{"formula": "Zn₂SiO₄ phase III", "xc": "DFT (r2SCAN)", "lattice thermal conductivity along the a axis at 300 K from the Boltzmann transport equation with r2SCAN [W/(m·K)]": 8.97, "lattice thermal cond. κ_latt ∥ b (T = 300 K, r2SCAN, Boltzmann eq.) [W/(m·K)]": 12.72, "lattice contribution to the c-axis thermal conductivity at 300 K from Boltzmann transport theory at the r2SCAN level [W/(m·K)]": 12.72, "phonon MFP at 50% of cumulative κL at 300 K from the Boltzmann transport equation with r2SCAN [nm]": 119.8, "isotopically pure average lattice thermal conductivity at 300 K (r2SCAN, BTE) [W/(m·K)]": 11.79, "r2SCAN BTE 4ph share of heat-carrying phonon scattering at T = 300 K [%]": 8.4}
{"formula": "La₂InTe", "sg": "Cmcm, orthorhombic", "xc": "hybrid DFT (HSE06)", "remark": "without scattering by electrons; metallic, and in good metals electrons carry most of the heat; the lattice part leaves out scattering by electrons, so may be too high", "BTE-calculated a-axis lattice thermal conductivity κL at T = 300 K at the HSE06 level [W/(m·K)]": 8.34, "κL along b at 300 K (BTE, HSE06) [W/(m·K)]": 2.95, "HSE06 κph(300 K) along the crystallographic c axis from the Peierls–Boltzmann equation [W/(m·K)]": 8.86, "directionally averaged lattice thermal conductivity κL of the isotopically pure crystal at 300 K from the HSE06 phonon BTE [W/(m·K)]": 6.77, "largest eigenvalue of the κl tensor at 300 K (HSE06 + BTE) [W/(m·K)]": 8.86}
{"formula": "K3NbO(AsO4)2", "sg": "Pnma", "xc": "r2SCANh, of the electrons alone, at long wavelengths", "refractive index anisotropy (Δn)": 0.056, "index of refraction (n)": 1.678}
{"formula": "RbCaAg2Te4", "sg": "I4mm", "xc": "DFT (r2SCAN)", "bulk modulus K [GPa]": 32}
{"formula": "ZrNbO4", "sg": "C2/m", "xc": "DFT (r2SCAN)", "modulus of rigidity [GPa]": 50, "elastic modulus [GPa]": 137}
{"formula": "GdV₂O₄", "sg": "Pnma, orthorhombic", "xc": "hybrid DFT (HSE06)", "theoretical direct gap Eg^dir [eV]": 0.80, "bandgap calculated with spin–orbit coupling (SOC) [eV]": 0.76}
{"formula": "Hg₂WO₄", "sg": "C2/c, monoclinic", "expt.": "Hg2WO4 (phase not stated): formation enthalpy -958 kJ/mol (298 K)", "xc": "hybrid DFT (HSE06)", "heat of formation [eV per atom]": -1.36}
{"formula": "spinel ZnFe₂O₄", "expt.": "ordered moment 4 μB (for Fe, 4.2 K); ZnFe2O4 (spinel, Fd-3m): saturation magnetisation 0.088 T (film, nanostructure, sputtered, annealed 500 C in air, nanocrystalline, residual cation disorder, field in plane)", "xc": "hybrid DFT (HSE06)", "maximum local magnetic moment [μB]": 4.06, "saturation magnetic polarisation Js [T]": 1.55}
{"formula": "ZrNb₄C₄", "sg": "I4/m, tetragonal", "xc": "DFT (r2SCAN)", "ρph(300 K) along the most conductive axis [μΩ cm]": 25.35}
{"formula": "Y₂O₂(O₂)", "sg": "C2/m, monoclinic", "xc": "Boltzmann equation in the hybrid HSE06", "ratio of coherences' conductivity κC to total lattice thermal conductivity at 300 K (Boltzmann equation, HSE06) [%]": 1.16, "max-to-min anisotropy ratio of the phonon thermal conductivity at 300 K from HSE06 BTE calculations": 1.18, "LTC in the most thermally resistive direction at 300 K from the phonon Boltzmann equation at the HSE06 level [W/(m·K)]": 15.14, "average phonon broadening relative to mode frequency at 300 K from the BTE with the HSE06 hybrid functional [%]": 1.23, "HSE06-BTE ⟨κl⟩ at 300 K [W/(m·K)]": 16.94, "κl,avg (HSE06, T = 300 K, grain size 20 nm) [W/(m·K)]": 6.41}
{"formula": "MgPt₃O₆", "sg": "Cmmm, orthorhombic", "xc": "Boltzmann equation in the hybrid HSE06", "ratio of coherences' conductivity κC to total lattice thermal conductivity at 300 K (Boltzmann equation, HSE06) [%]": 0.57, "max-to-min anisotropy ratio of the phonon thermal conductivity at 300 K from HSE06 BTE calculations": 1.88, "LTC in the most thermally resistive direction at 300 K from the phonon Boltzmann equation at the HSE06 level [W/(m·K)]": 23.59, "mean relative phonon linewidth at 300 K (HSE06) [%]": 0.9, "Tr(κph)/3 at 300 K at the HSE06 level [W/(m·K)]": 33.83}
{"formula": "Y₇Cu₃Te₁₂", "sg": "P1, triclinic", "xc": "r2SCAN+rVV10", "calculated density [g cm⁻³]": 5.77, "energy relative to competing phases [meV atom⁻¹]": 15, "crystal binding energy relative to isolated atoms [eV per atom]": 4.65}
{"formula": "La₃Ta₂N₆(101) surface", "sg": "I4/mmm, tetragonal", "xc": "DFT (r2SCAN)", "E_vac − EF [eV]": 2.45}
{"formula": "high-temperature clinoenstatite (MgSiO₃)", "xc": "strained cells' levels (r2SCAN, without spin-orbit coupling)", "electron deformation potential [eV]": 4.7}
{"formula": "eta-Ti₃NiAl₂N", "xc": "DFT (r2SCAN)", "electrical resistivity due to phonon scattering at 300 K in the direction of highest conductivity (r²SCAN plus any spin-orbit coupling correction) [μΩ cm]": 69.31}
{"formula": "Ga₄SnO₈", "sg": "C2/m, monoclinic", "xc": "hybrid DFT (HSE06)", "theoretical direct gap Eg^dir [eV]": 4.09}